DFT results

Task: estimate the PBE+U result for AuCuO₈Re₂ (I-4).
Answer: computed E_g 1.2 eV

Task: estimate the HSE06@PBE result for AsRb (P2₁2₁2₁) (under 3 GPa pressure).
Answer: computed E_g 1.4 eV